Within r2SCAN, Pb2BiI (R-3m) is found to have a bulk modulus of 31 GPa.
Within SevenNet-l3i5 (machine-learned potential), PtCr$_{3}$ (Pm$\bar{3}$m, #221) is found to have a bulk modulus of 261 GPa.
ZnAg$_{2}$I$_{4}$ (Aem2, #39) was studied in PET-MAD-S 1.6 (machine-learned potential), where its bulk modulus equals 16 GPa.
Al$_{2}$PdSr (P2$_{1}$/m, #11) was studied in r2SCAN, where its bulk modulus equals 56 GPa.
VCu3 (Pm-3m) was studied in HSE06 (remark: doubtful), where its bulk modulus equals 113 GPa.
Within r2SCAN+D3(BJ), TePCl (P3m1, #156) (lattice fixed to that of TeAsCl) is found to have a bulk modulus of 20 GPa.
C16H22Br6F2As2Sn (P-1) was studied in SevenNet-l3i5+D3(BJ) (machine-learned potential), where its bulk modulus equals 9 GPa.
Within r2SCAN, Au2InGaTe4 (I-42m) is found to have a bulk modulus of 51 GPa.
Ni$_{2}$ZrSc$_{3}$ (P4/mmm, #123) was studied in MACE-MPA-0 (machine-learned potential), where its bulk modulus equals 81 GPa.
Within PBEsol, Nb4Cu3 (P6/mmm) is found to have a bulk modulus of 188 GPa.
Pb$_{2}$SrTe$_{3}$ (Immm, #71) (lattice fixed to that of SrSn$_{2}$Te$_{3}$) was studied in r2SCAN, where its bulk modulus equals 48 GPa.
Within PBEsol, CdK$_{2}$Ge (Cmcm, #63) is found to have a bulk modulus of 17 GPa.